DFT results

Formula & Space group & System & Functional & Calculated VBM–CBM gap [eV] \\
\hline
BiSbI$_6$ & R3, no. 146 & isolated sheet, layer count 3 & PBE+D3(BJ) & 2.2 \\
RbGeBrI2 & Cm & - & HSE06@PBE & 0.7 \\
cubic perovskite caesium lead bromide & - & - & DFT-LDA & 1.3 \\
Nb$_5$V$_2$ & C2/m, no. 12 & (100) slab, 13.9 Å thick & DFT (PBEsol) & 0.0 \\
LaY$_3$O$_6$ & P3m1, no. 156 & (11$\bar{2}$0) slab, 7.4 Å thick & HSE06+D3(BJ) & 3.9 \\
CdPb3Sn2S6 & Pm & - & DFT (PBE) & 0.2 \\
tetragonal barium dioxide & - & (001) slab, 13.5 Å thick & optB86b-vdW & 2.4 \\
3R-moly disulfide & R3m, no. 160 & - & HSE06@PBE & 1.2 \\